At the PW6B95-D3(BJ)//ωB97X-D3(BJ) level, the oxidative addition Rh(CH2CHCH2)(CO)2(g) + NH3(g) → RhH(CH2CHCH2)(NH2)(CO)2(g) (remark: the same calculation in ωB97M-V missed its lab check on activation energies) shows an activation enthalpy ΔH‡ at 298 K for the singlet pathway from isolated reactants of 177.8 kJ mol⁻¹.